Relaxed structures from a DFT study of a free-standing (110) film of 6 cation layers cut from rutile (P42/mnm) TiO2; 2×1 cell, bare, doped with 1 La for Ti and 1 F for O per 38 Å² cell

They can include metastable forms, forms that only their symmetry keeps from distorting, and reference structures, such as a clean host or a free molecule. Many lattices were held, and may come from another functional. Learned potentials proposed many of the starting structures, and made any amorphous part.

A film (1 F, 1 La, 47 O and 23 Ti atoms), relaxed in r2SCAN+rVV10:
72
Lattice="5.9013 0 0 0 6.4826 0 0 0 34.2" pbc="T T F"
O 0.216 3.287 6.977
O 3.166 3.287 6.976
Ti 1.692 3.287 8.035
Ti 4.642 3.287 8.035
O 1.691 1.266 8.146
O 4.642 1.266 8.146
O 1.691 5.307 8.146
O 4.642 5.307 8.146
Ti 0.215 0.046 8.484
Ti 3.166 0.046 8.487
O 0.215 3.287 9.523
O 3.165 3.288 9.524
O 0.214 0.046 10.276
O 3.165 0.046 10.276
Ti 0.214 3.286 11.342
Ti 3.165 3.286 11.347
O 1.689 2.002 11.52
O 4.64 2.002 11.52
O 1.688 4.573 11.521
O 4.64 4.573 11.521
Ti 1.683 0.045 11.678
Ti 4.645 0.045 11.678
O 0.213 0.047 12.828
O 3.164 0.046 12.832
O 0.212 3.284 13.512
O 3.163 3.285 13.516
Ti 1.684 3.284 14.695
Ti 4.646 3.284 14.699
O 1.69 1.304 14.814
O 4.634 1.304 14.813
O 1.689 5.266 14.808
O 4.636 5.266 14.808
Ti 3.164 0.043 14.913
Ti 0.214 0.043 14.982
O 0.21 3.289 16.058
O 3.161 3.289 16.057
O 0.211 0.042 16.826
O 3.163 0.033 16.818
Ti 3.161 3.284 17.92
O 1.684 2.008 18.043
O 4.638 2.009 18.044
Ti 0.208 3.278 17.963
O 1.686 4.557 18.062
O 4.634 4.556 18.062
Ti 1.729 0.041 18.16
Ti 4.594 0.041 18.165
O 3.161 0.075 19.341
O 0.212 0.029 19.408
O 0.206 3.251 20.007
O 3.154 3.264 19.996
Ti 1.683 3.268 21.175
Ti 0.217 0.003 21.308
Ti 4.554 3.276 21.267
O 1.738 5.258 21.393
O 4.585 5.27 21.396
O 1.634 1.298 21.467
O 4.693 1.297 21.474
Ti 3.168 0.054 21.81
O 3.157 3.198 22.532
O 0.19 3.456 22.485
O 0.266 6.121 23.518
O 3.184 0.165 23.574
Ti 0.305 4.27 24.096
O 0.587 2.342 24.637
La 3.163 2.394 24.759
O 4.625 4.367 24.977
O 1.928 4.5 24.973
Ti 0.362 0.663 25.052
Ti 3.275 5.699 25.612
O 4.612 0.614 25.822
O 1.951 0.522 25.973
F 3.352 4.952 27.224

A film (1 F, 1 La, 47 O and 23 Ti atoms), relaxed in r2SCAN+rVV10:
72
Lattice="5.9013 0 0 0 6.4826 0 0 0 33" pbc="T T F"
O 2.946 3.226 6.981
O 5.896 3.226 6.981
Ti 1.47 3.225 8.039
Ti 4.421 3.225 8.039
O 1.471 1.205 8.158
O 4.421 1.205 8.158
O 1.471 5.245 8.16
O 4.421 5.245 8.16
Ti 2.946 6.467 8.505
Ti 5.897 6.467 8.505
O 2.946 3.225 9.529
O 5.897 3.225 9.53
O 2.946 6.469 10.294
O 5.897 6.469 10.294
Ti 2.946 3.228 11.344
Ti 5.897 3.228 11.346
O 1.471 1.944 11.537
O 4.422 1.944 11.537
O 1.471 4.511 11.533
O 4.421 4.511 11.533
Ti 1.471 6.47 11.705
Ti 4.422 6.47 11.705
O 2.946 6.467 12.852
O 5.897 6.466 12.851
O 2.947 3.232 13.53
O 5.897 3.232 13.53
Ti 1.472 3.227 14.696
Ti 4.42 3.227 14.697
O 1.471 1.252 14.831
O 4.422 1.252 14.831
O 1.472 5.205 14.841
O 4.422 5.205 14.841
Ti 2.946 6.471 14.998
Ti 5.896 6.47 15.002
O 2.947 3.224 16.078
O 5.898 3.224 16.072
O 2.947 0.002 16.853
O 5.897 0 16.853
Ti 2.945 3.238 17.933
Ti 5.896 3.237 17.917
O 1.471 1.971 18.103
O 4.423 1.971 18.102
O 1.47 4.503 18.075
O 4.423 4.502 18.075
Ti 1.473 6.478 18.234
Ti 4.417 6.478 18.234
O 2.946 6.459 19.401
O 5.897 6.467 19.41
O 2.947 3.275 20.068
O 5.897 3.281 20.052
Ti 1.458 3.279 21.21
Ti 4.435 3.278 21.209
O 1.484 1.296 21.364
O 4.409 1.296 21.364
O 1.468 5.213 21.45
O 4.425 5.213 21.45
Ti 2.947 0.036 21.627
Ti 5.897 0.047 21.58
O 5.897 3.176 22.543
F 2.947 3.233 22.596
O 2.947 0.115 23.438
O 5.897 0.149 23.414
Ti 5.898 3.218 24.35
O 1.284 4.569 24.705
O 4.61 4.569 24.704
Ti 1.435 0.064 24.893
Ti 4.459 0.064 24.893
O 1.359 2.023 25.006
O 4.536 2.023 25.006
La 2.947 3.536 25.771
O 2.947 6.246 25.989
O 5.898 6.462 26.019

A film (1 F, 1 La, 47 O and 23 Ti atoms), relaxed in r2SCAN+rVV10:
72
Lattice="5.9013 0 0 0 6.4826 0 0 0 34.7" pbc="T T F"
O 0.052 3.299 6.999
O 3.003 3.299 7
Ti 1.527 3.298 8.058
Ti 4.477 3.298 8.058
O 1.528 1.278 8.176
O 4.478 1.278 8.176
O 1.528 5.318 8.18
O 4.479 5.318 8.18
Ti 0.052 0.057 8.521
Ti 3.003 0.057 8.52
O 0.053 3.298 9.548
O 3.003 3.298 9.548
O 0.054 0.061 10.31
O 3.003 0.061 10.309
Ti 0.053 3.3 11.365
Ti 3.004 3.3 11.365
O 4.479 4.586 11.548
O 1.529 2.018 11.554
O 4.48 2.018 11.552
O 1.528 4.585 11.55
Ti 1.53 0.059 11.719
Ti 4.478 0.059 11.717
O 0.052 0.06 12.866
O 3.005 0.06 12.864
O 0.051 3.307 13.548
O 3.007 3.307 13.549
Ti 1.53 3.306 14.719
Ti 4.48 3.306 14.72
O 1.526 1.33 14.84
O 1.527 5.284 14.845
O 4.48 1.33 14.851
O 4.479 5.284 14.855
Ti 0.055 0.065 14.994
Ti 3.003 0.066 15.013
O 0.059 3.309 16.094
O 2.999 3.306 16.098
O 0.065 0.071 16.86
O 2.987 0.072 16.859
Ti 0.058 3.317 17.951
Ti 3.01 3.313 17.959
O 1.528 2.046 18.122
O 4.481 2.046 18.09
O 1.533 4.58 18.119
O 4.475 4.58 18.087
Ti 4.488 0.075 18.213
Ti 1.51 0.075 18.251
O 0.026 0.065 19.403
O 3.019 0.075 19.413
O 0.028 3.326 20.061
O 3.057 3.303 20.104
Ti 4.575 3.372 21.214
O 1.489 1.324 21.281
Ti 1.609 3.228 21.288
O 1.505 5.266 21.399
Ti 2.975 0.031 21.497
O 4.486 5.276 21.467
O 4.483 1.38 21.597
Ti 0.08 0.049 21.684
O 0.077 3.256 22.65
O 2.759 3.267 22.766
O 2.831 0.205 23.282
O 0.185 0.132 23.493
La 4.321 1.861 24.182
Ti 1.227 3.532 24.217
Ti 1.758 0.074 24.941
O 1.727 2.022 24.976
O 2.209 4.744 25.041
O 5.389 3.915 25.101
O 3.541 0.256 25.748
Ti 4.778 5.377 26.105
O 0.336 6.393 26.153
F 4.41 4.748 27.701

A film (1 F, 1 La, 47 O and 23 Ti atoms), relaxed in r2SCAN+rVV10:
72
Lattice="5.9013 0 0 0 6.4826 0 0 0 33.6" pbc="T T F"
O 2.93 3.306 7.016
O 5.88 3.306 7.015
Ti 1.453 3.304 8.074
Ti 4.404 3.304 8.074
O 1.455 1.283 8.166
O 4.404 1.283 8.167
O 1.455 5.324 8.172
O 4.404 5.324 8.172
Ti 2.93 0.063 8.502
Ti 5.881 0.063 8.507
O 2.931 3.302 9.564
O 5.881 3.302 9.564
O 2.931 0.069 10.295
O 5.882 0.069 10.294
Ti 2.931 3.307 11.386
Ti 5.882 3.307 11.388
O 1.456 2.024 11.561
O 4.407 2.024 11.561
O 1.455 4.593 11.552
O 4.406 4.593 11.552
Ti 1.464 0.065 11.694
Ti 4.399 0.065 11.694
O 2.931 0.063 12.839
O 5.882 0.064 12.844
O 2.931 3.323 13.57
O 5.882 3.324 13.572
O 1.452 1.341 14.813
O 4.41 1.341 14.814
Ti 1.459 3.323 14.756
Ti 4.404 3.323 14.754
O 1.45 5.299 14.836
O 4.413 5.299 14.836
Ti 5.881 0.086 14.899
Ti 2.931 0.08 14.993
O 2.932 3.316 16.129
O 5.882 3.303 16.135
O 2.932 0.104 16.813
O 5.883 0.108 16.804
Ti 2.931 3.349 18.028
Ti 5.882 3.338 18.011
O 1.446 4.598 18.092
O 4.417 4.598 18.092
Ti 1.393 0.104 18.151
Ti 4.473 0.104 18.151
O 1.465 2.067 18.153
O 4.398 2.067 18.153
O 2.932 0.02 19.328
O 5.883 0.081 19.307
O 5.883 3.393 20.201
O 2.932 3.455 20.15
Ti 2.932 0.077 21.156
O 1.675 1.461 21.419
O 4.189 1.461 21.418
Ti 1.474 3.42 21.362
Ti 4.391 3.42 21.362
O 1.569 5.281 21.63
O 4.296 5.28 21.628
La 5.883 0.425 22.515
O 5.883 3.13 22.799
O 2.933 3.244 22.912
F 2.936 5.945 24.047
O 5.886 5.401 24.294
Ti 2.934 2.713 24.612
O 1.414 1.489 24.731
O 4.456 1.491 24.731
Ti 5.885 3.351 24.651
O 1.575 3.939 25.414
O 4.294 3.94 25.414
Ti 1.443 6.107 25.52
Ti 4.425 6.106 25.521
O 2.934 6.172 26.56
O 5.885 6.354 26.585

A film (1 F, 1 La, 47 O and 23 Ti atoms), relaxed in r2SCAN+rVV10:
72
Lattice="5.9013 0 0 0 6.4826 0 0 0 33.6" pbc="T T F"
O 2.945 3.011 6.981
O 5.895 3.011 6.982
Ti 1.47 3.008 8.039
Ti 4.419 3.008 8.039
O 1.469 0.988 8.126
O 4.42 0.988 8.126
O 1.47 5.027 8.138
O 4.42 5.027 8.138
Ti 2.945 6.251 8.465
Ti 5.895 6.251 8.468
O 2.945 3.001 9.534
O 5.896 3.003 9.531
O 2.945 6.26 10.254
O 5.896 6.26 10.254
Ti 5.896 3.016 11.349
Ti 2.946 3.015 11.357
O 1.469 1.731 11.54
O 4.423 1.731 11.539
O 1.47 4.294 11.515
O 4.42 4.294 11.515
Ti 1.474 6.257 11.658
Ti 4.418 6.256 11.658
O 2.946 6.24 12.793
O 5.896 6.234 12.798
O 2.946 3.046 13.572
O 5.897 3.053 13.567
O 1.462 1.059 14.736
O 4.431 1.059 14.736
Ti 1.46 3.029 14.743
Ti 4.428 3.029 14.741
O 1.468 5.004 14.828
O 4.426 5.004 14.828
Ti 2.948 6.284 14.93
Ti 5.899 6.279 14.885
O 2.948 2.995 16.144
O 5.899 2.979 16.169
O 2.947 6.409 16.728
O 5.899 6.367 16.745
Ti 2.949 3.11 17.979
O 4.44 4.336 18.05
Ti 5.899 3.086 18.068
O 1.456 4.336 18.051
Ti 1.428 6.319 18.113
Ti 4.469 6.319 18.113
O 1.504 1.841 18.303
O 4.394 1.841 18.303
O 2.948 6.14 19.152
O 5.899 6.345 19.255
O 5.9 3.538 20.377
O 2.95 3.349 20.479
La 2.95 0.666 21.203
Ti 1.435 3.675 21.616
Ti 4.465 3.675 21.616
O 1.329 5.553 21.773
O 4.571 5.553 21.773
O 1.216 1.78 22.004
O 4.684 1.78 22.004
Ti 0 0.354 22.353
O 2.95 3.671 23.059
O 5.901 3.754 23.128
F 2.95 0.361 24.041
O -0.001 0.285 24.125
Ti 2.95 3.615 24.847
Ti -0.001 3.647 24.887
O 1.476 2.377 25.224
O 4.425 2.377 25.224
O 1.499 4.842 25.313
O 4.401 4.842 25.312
Ti 1.461 0.38 25.545
Ti 4.439 0.38 25.545
O 2.95 0.398 26.578
O 5.901 0.402 26.619

A film (1 F, 1 La, 47 O and 23 Ti atoms), relaxed in r2SCAN+rVV10:
72
Lattice="5.9013 0 0 0 6.4826 0 0 0 33.7" pbc="T T F"
O 0.001 2.772 6.98
O 2.951 2.776 6.98
O 1.482 0.725 8.028
O 4.421 0.725 8.028
Ti 1.477 2.742 8.03
Ti 4.426 2.742 8.03
O 1.483 4.75 8.151
O 4.419 4.75 8.151
Ti 0.001 6.002 8.417
Ti 2.952 5.998 8.406
O 0.001 2.698 9.538
O 2.952 2.668 9.56
O 0.001 6.111 10.169
O 2.951 6.099 10.188
Ti 0.001 2.813 11.331
Ti 2.951 2.771 11.365
O 1.496 4.058 11.47
O 4.407 4.058 11.47
Ti 1.512 6.009 11.619
Ti 4.391 6.009 11.618
O 1.447 1.554 11.711
O 4.457 1.554 11.711
O 0.001 5.885 12.639
O 2.951 6.06 12.717
O 0.001 3.172 14.132
O 2.952 3.399 14.066
La 0.001 0.548 14.706
Ti 1.519 3.522 15.27
Ti 4.385 3.522 15.27
O 1.606 5.433 15.322
O 4.298 5.434 15.322
O 1.725 1.598 15.597
O 4.179 1.598 15.597
Ti 2.952 0.186 15.906
O 0.001 3.532 16.708
O 2.952 3.607 16.761
F 0.001 0.22 17.607
O 2.952 0.141 17.702
Ti 0.001 3.483 18.527
Ti 2.952 3.505 18.571
O 1.478 2.189 18.75
O 4.425 2.189 18.75
O 1.453 4.743 18.82
O 4.45 4.742 18.82
Ti 1.492 0.25 19.03
Ti 4.412 0.25 19.03
O 0.001 0.242 20.149
O 2.952 0.25 20.178
O 0.001 3.438 20.803
O 2.951 3.451 20.795
Ti 1.474 3.46 21.937
Ti 4.429 3.46 21.937
O 1.477 5.42 22.136
O 4.426 5.42 22.136
O 1.477 1.495 22.156
O 4.425 1.496 22.156
Ti 0.001 0.218 22.363
Ti 2.951 0.219 22.374
O 0 3.464 23.368
O 2.951 3.462 23.368
O 0 0.209 24.168
O 2.951 0.209 24.175
Ti 0 3.457 25.153
Ti 2.951 3.456 25.152
O 1.475 2.231 25.504
O 4.427 2.231 25.504
O 1.475 4.679 25.513
O 4.426 4.679 25.513
Ti 1.476 0.214 25.663
Ti 4.427 0.214 25.663
O 0 0.216 26.72
O 2.951 0.217 26.72

A film (1 F, 1 La, 47 O and 23 Ti atoms), relaxed in r2SCAN+rVV10:
72
Lattice="5.9013 0 0 0 6.4826 0 0 0 34" pbc="T T F"
O 2.884 3.619 7.012
O 5.835 3.621 7.012
Ti 1.408 3.64 8.062
Ti 4.357 3.64 8.062
O 1.414 5.656 8.118
O 4.354 5.656 8.116
O 1.415 1.633 8.198
O 4.352 1.633 8.196
Ti 2.884 0.39 8.49
Ti 5.834 0.387 8.499
O 2.887 3.691 9.588
O 5.837 3.672 9.571
O 2.887 0.328 10.272
O 5.833 0.322 10.254
Ti 2.89 3.634 11.382
Ti 5.839 3.606 11.359
O 1.425 2.353 11.567
O 4.351 2.352 11.57
Ti 1.441 0.401 11.709
Ti 4.325 0.398 11.727
O 1.393 4.851 11.72
O 4.381 4.852 11.718
O 5.837 0.458 12.748
O 2.877 0.345 12.811
O 2.98 3.066 14.348
O 0.033 3.297 14.414
La 0.041 5.962 14.942
Ti 1.55 2.966 15.542
Ti 4.412 2.967 15.534
O 1.646 1.044 15.569
O 4.325 1.041 15.552
O 1.758 4.894 15.845
O 4.222 4.896 15.84
Ti 2.99 6.298 16.164
O 0.037 2.942 16.993
O 2.991 2.876 17.023
O 0.044 6.268 17.903
O 2.996 6.35 17.97
Ti 0.042 2.997 18.807
Ti 2.993 2.982 18.842
O 1.534 4.288 19.024
O 4.455 4.288 19.024
O 1.508 1.751 19.106
O 4.481 1.751 19.106
Ti 1.403 6.236 19.117
Ti 4.587 6.235 19.117
O 0.045 6.24 20.41
F 2.996 6.243 20.469
O 0.046 3.064 21.074
O 2.997 3.051 21.07
Ti 1.52 3.044 22.203
Ti 4.473 3.044 22.203
O 1.529 1.078 22.39
O 4.466 1.078 22.391
O 1.532 5.009 22.418
O 4.464 5.009 22.418
Ti 0.047 6.284 22.605
Ti 2.997 6.287 22.663
O 0.047 3.037 23.635
O 2.998 3.038 23.639
O 0.048 6.299 24.423
O 2.998 6.302 24.447
Ti 0.048 3.052 25.419
Ti 2.998 3.051 25.422
O 1.522 1.83 25.784
O 4.475 1.83 25.784
O 1.523 4.279 25.768
O 4.474 4.279 25.768
Ti 1.52 6.295 25.929
Ti 4.478 6.295 25.929
O 0.048 6.291 26.988
O 2.999 6.291 26.983
